Calculations on IrGaSi6 in R-3 with HSE06 yield a theoretical E<sub>g</sub> of 0.93 eV.
Calculations on RbAlTe2 in I4/mcm with Meep, on r2SCAN+rVV10 with the gap of HSE06 yield a WGP ER (λ = 248 nm) of 39.5 dB and a WGP transmittance at 248 nm of 34 %.
Calculations on Fe2Al2SiTe2 in C2/m with r2SCAN yield a highest magnetic moment on any atom of 2.17 Bohr magnetons, a magnetization of 0.00 T, a modulus of the electron spin polarization P(E<sub>F</sub>) of 0.00 % and an energy by which FM order is favored over the best competing order of -69 meV per magnetic atom.
With r2SCAN0, we obtain for CsPr<sub>2</sub>LuI<sub>2</sub>O<sub>12</sub> in P-3, #147 (remark: 4f levels left out) a theoretical E<sub>g</sub> of 6.24 eV.
With r2SCAN, we obtain for Gd<sub>2</sub>Po<sub>4</sub>O<sub>11</sub> in C2/c, #15 (remark: with spin-orbit coupling) a decomposition energy ΔE<sub>d</sub> (compound minus competing phases) of 35 meV/atom.
With r2SCAN+U, we obtain for Na<sub>3</sub>Li<sub>2</sub>Cu<sub>3</sub>Ti<sub>4</sub>O<sub>12</sub> in C2/m, #12 a bulk modulus B<sub>0</sub> of 114 GPa.
Calculations on Suzuki-type Na<sub>6</sub>CdCl<sub>8</sub> with r2SCAN yield a magnetization M of 0.00 μ_B/atom.
With strained cells' levels (r2SCAN, without spin-orbit coupling), we obtain for Ru<sub>2</sub>HfSi in Fm-3m, #225 (temperature: 900, bands: hse06, carriers: holes, doping: 19) a hole deformation potential Ξ<sub>h</sub> of 3.1 eV.